Computed values

With r2SCAN, we obtain for Hf₂CO (R3̄m, no. 166) a magnetic moment of 0.00 μB per atom. Calculations on NaSbSe₂ (R3̄m, no. 166) with r2SCAN yield an electronic permittivity of 10.64, a lowest optical vibration at Γ of 48 cm⁻¹, a highest vibration at Γ, with the longitudinal shift of 206 cm⁻¹ and a mean frequency of the polar vibrations of 49 cm⁻¹. With r2SCAN, we obtain for Mg₃Al₂Si₆O₁₈ (Cccm, no. 66) a static dielectric constant of 4.7. With r2SCAN, we obtain for Ca₂WRe₂O₁₂ (C2/c, no. 15) a shear modulus of 25 GPa and a Young's modulus of 62 GPa. With r2SCAN, we obtain for Bi₃Al₅O₁₂ (Ia3̄d, no. 230) a bulk modulus of 174 GPa. With r²SCAN+U, we obtain for Mg₂FeGaAl₂O₈ (P222₁, no. 17) a theoretical band gap of 2.96 eV. With r2SCAN, we obtain for NaY₂S₃ (P6₃/mmc, no. 194) a formation energy of -2.16 eV per atom. Calculations on Mg₂HgZnSb₄ (P2₁, no. 4) with r2SCAN yield a formation energy of -0.19 eV per atom. With Boltzmann equation in r²SCAN+rVV10, we obtain for Cs₂ZnSnS₄ (C2/c, no. 15) (temperature: 300) a mean lattice thermal conductivity at 300 K by the Boltzmann equation in r2SCAN of 0.78 W/(m K), a lattice thermal conductivity in its worst direction at 300 K by the Boltzmann equation in r2SCAN of 0.46 W/(m K), a ratio of the best direction's lattice thermal conductivity to the worst's at 300 K by the Boltzmann equation in r2SCAN of 2.07, a mean width of the phonons, as a share of their frequency, in r2SCAN with dispersion forces at 300 K of 3.5 % and a share of the lattice thermal conductivity that is tunnelling between modes in r2SCAN with dispersion forces at 300 K of 19 %. With r2SCAN, we obtain for yttrium tungstate (C2/c, no. 15) (temperature: 300) a lattice thermal conductivity in r2SCAN at 300 K in the best direction of 2.08 W/(m K), a mean lattice thermal conductivity with one isotope of each element at 300 K by the Boltzmann equation in r2SCAN of 1.84 W/(m K), a share of the heat-carrying phonons' scattering that is by four-phonon collisions at 300 K by the Boltzmann equation in r2SCAN of 7.0 %, a free path beyond which half of the heat is carried at 300 K by the Boltzmann equation in r2SCAN of 12.5 nm, a lattice thermal conductivity along b at 300 K by the Boltzmann equation in r2SCAN of 1.81 W/(m K) and a lattice thermal conductivity along c at 300 K by the Boltzmann equation in r2SCAN of 1.84 W/(m K). With Ziman's formula (on r²SCAN's electron-phonon coupling, with PBEsol's spin-orbit correction), we obtain for Pd2AgAu2 (Cmmm) (spin-orbit: if heavy) a rise of the phonon-limited resistivity with temperature at 300 K in r2SCAN, with any correction for spin-orbit coupling of 0.350 % per K. Calculations on Sr3IrO6 (P21/c) with r2SCAN yield a volume of 14.7 Å³ per atom.